At the r²SCAN level, AlLaS3 (R-3c, no. 167) (remark: doubtful: the cell is unstable against strain in DFT) shows a bulk modulus of 88 GPa.
At the EAM (force field) level, Ni3Cu7 (C2/m) shows a bulk modulus of 151 GPa.
At the MACE-MPA-0 (machine-learned potential) level, c-titanium(IV) sulfide shows a bulk modulus of 44 GPa. As measured, TiS2 (P-3m1) has a bulk modulus of 45.9 GPa.
At the MACE-MPA-0 (machine-learned potential) level, Zn3Cd3Sn5GeAs12 (P1) shows a bulk modulus of 54 GPa.
At the HSE06 level, ordered AlSi0.5Ge0.5O3 (P31m, no. 157) shows a bulk modulus of 156 GPa.
According to SevenNet-l3i5 (machine-learned potential), ordered BeSe0.5Te0.5 (I-42d, no. 122) has a bulk modulus of 56 GPa.
At the PBEsol level, Sc5GeTe4 (I4/m, no. 87) shows a bulk modulus of 70 GPa.
At the MACE-MPA-0+D3(BJ) (machine-learned potential) level, ordered InSe0.125S0.875 (R3m, no. 160) shows a bulk modulus of 37 GPa.
According to SevenNet-0 (machine-learned potential), CuAgZnSiS2Te2 (C2) has a bulk modulus of 49 GPa.
According to PET-OMAD-S (machine-learned potential), TiCu3 (P63/mmc) has a bulk modulus of 144 GPa.
According to PET-OMat-S (machine-learned potential), ordered Sr0.375Ca0.625 (Cmmm, no. 65) has a bulk modulus of 14 GPa.
At the PBEsol level, ordered SnSe0.25S0.25Te0.5 (Pm, no. 6) shows a bulk modulus of 33 GPa.
At the PBEsol level, LiRuO3 (P21/m) shows a bulk modulus of 61 GPa.
According to PET-OMat-S (machine-learned potential), ordered ZnGeP1.5Sb0.5 (C2, no. 5) has a bulk modulus of 63 GPa.
According to MACE-MPA-0 (machine-learned potential), Al2B3P4As (R3m) has a bulk modulus of 102 GPa.
According to PBEsol, RuCoCu2Al6 (P3m1) has a bulk modulus of 133 GPa.